Calculated properties

| Compound | Symmetry | System | Functional | a-axis lattice thermal conductivity of a single 100 nm grain [W/(m K)] | Single-grain lattice thermal conductivity κ_l (b axis, 100 nm grain) [W/(m K)] | Intragranular κ_lat along the c axis (grain size 100 nm) [W/(m K)] |
|---|---|---|---|---|---|---|
| ScInO3 | P6_3/mmc, No. 194 | T/K = 600 | r2SCAN | 5.6 | 5.6 | 3.5 |
| Ca4P2Te | I-42d, No. 122 | T/K = 600 | r2SCAN+rVV10 | 0.91 | 0.91 | 1.2 |